First-principles data

initially clean TiN(100) with 8.4 O atoms added per nm², recoil ejection of Ti from the surface, outward normal kick of 19.31 eV, Ti site with 1 Ti-N and 4 Ti-O bonds to the surface, 0.25 Å down from the uppermost atom, 0.71 nm² surface cell at 0 K, one trajectory by r2SCAN molecular dynamics => local magnetic moment in the atomic spheres of the Ti at 6.19 fs 0.00 μB, local magnetic moment in the atomic spheres of the Ti at 12.76 fs 0.83 μB, local magnetic moment in the atomic spheres of the Ti at 18.77 fs 1.18 μB, local magnetic moment in the atomic spheres of the Ti at 27.25 fs 1.73 μB, local magnetic moment in the atomic spheres of the Ti at 37.78 fs 2.02 μB, local magnetic moment in the atomic spheres of the Ti at 48.25 fs 2.14 μB